First-principles data

## Ti-Ru-Pd compound Ti5Ru4Pd (space group P4/mmm, No. 123)
EV93 results
electronic density of states near the Fermi level (within about 0.2 eV): 0.686 states/eV per atom

## La3P2 (lanthanum phosphide) (space group R-3m, No. 166), (11-20) face, t_film = 6.2 Å
r2SCAN results
electronic density of states near the Fermi level (within about 0.2 eV): 0.965 states/eV per atom

## Pt2AuTe3 (platinum gold telluride) (space group P-3m1, No. 164), (0001) face, t_film = 5.1 Å
SOGGA results
electronic density of states near the Fermi level (within about 0.2 eV): 0.311 states/eV per atom

## As4BiLa5 (space group R-3m, No. 166)
r2SCAN results
electronic density of states near the Fermi level (within about 0.2 eV): 0.125 states/eV per atom

## YCoGe2 (space group Cmcm), (001) surface, 8.2 Å film
PBEsol results
electronic density of states near the Fermi level (within about 0.2 eV): 0.704 states/eV per atom

## Nb-Mo compound NbMo2 (space group I4/mmm, No. 139), (110) face, t_film = 11.2 Å
PBEsol results
remark: doubtful
electronic density of states near the Fermi level (within about 0.2 eV): 0.689 states/eV per atom

## Ta2VMo3 (space group P4/mmm), (101) surface, 9.0 Å film
PBEsol results
electronic density of states near the Fermi level (within about 0.2 eV): 0.854 states/eV per atom

## Pd5Sn (space group C2/m), (100) surface, 12.4 Å film
HSE06 results
electronic density of states near the Fermi level (within about 0.2 eV): 0.363 states/eV per atom